r²SCAN run on indium phosphide (F-43m), H interstitial at the P core of the perfect 60° dislocation, Burgers vector 1/2⟨110⟩, line along ⟨110⟩, glide plane (111), core structure: glide set, with a 5/7 ring and a single period, one defect per 16.7 Å of line finished: dNN(H) at the dislocation core, q = +1 = 1.42 Å, Löwdin atomic charge of H at the dislocation core (defect charge state +1) = 0.03 e, distance of the lowest-energy site from the dislocation core centre, charge state +1 = 0.9 Å, ΔV/V (Voronoi) of its most favorable site in the clean core (q = +1) = -4.3 %
GGA-PBEsol run on tantalum (Im-3m), H_i at the ⟨100⟩ edge dislocation, b = ⟨100⟩, line direction ⟨011⟩, slip plane (011), defect spacing of 9.3 Å along the line finished: distance between H and its closest neighboring atom in the bulk = 1.90 Å, Lowdin charge of H, bulk = -0.10 e
r²SCAN run on boron nitride (F-43m), undissociated screw dislocation with interstitial H at its core,, b = 1/2⟨110⟩, ξ ∥ ⟨110⟩, lowest-energy core among those found, 10.2 Å of line per defect finished: nearest-neighbor distance of H in bulk, q = +1 = 1.00 Å, net charge on the hydrogen atom from Löwdin population analysis, for the bulk defect with total charge +1 = 0.30 e